Calculated properties

Formula; Symmetry; Case; Theory; Remark; Electron affinity [eV]; expt.
AgCu₂PSe₄(100) slab; I-42m; 11.4 Å film; GGA-PBEsol; -; 4.4; -
KCaClBr₂(100) slab; Cmcm; 8.4 Å film; HISS+SOC; -; 2.0; -
GaTaO4; Pna21; (100) surface, 8.4 Å film; HSE12; -; 3.9; -
NaBGeO₄(100) slab; I-4; 9.6 Å film; HSEsol+SOC; -; 3.7; -
ZrSe2I2; -; Te substituting for Se (site 1 of 2) in a sheet, 1 in 12; HSE06 hybrid DFT; doubtful; 4.2; -
ordered MgSe₀.₅Te₀.₅(11-20) slab; P3m1; 6.6 Å film; HSE06 hybrid DFT; -; 2.9; -
theta-aluminum(III) oxide(001) slab; -; 10.9 Å film; GGA-PBEsol; -; 3.8; Al2O3 (phase not stated): electron affinity 1.35 eV
σ-Ni2P2O7; P21/c; (010) surface, 14.7 Å film; r²SCAN+rVV10; not the ground state; 5.0; -
SrCuBi(11-20) slab; P6₃/mmc; 9.2 Å film; GGA-PBEsol; -; 3.3; -
KSnH(100) slab; Ama2; 7.0 Å film; r2SCAN meta-GGA; -; 1.3; -
SrCaAuN; Cmcm; (110) surface, 10.8 Å film; HISS; -; 2.2; -
CuP₂BiSe₆; R-3; ultrathin sheet, 1 layer; rev-vdW-DF2; doubtful; 4.8; -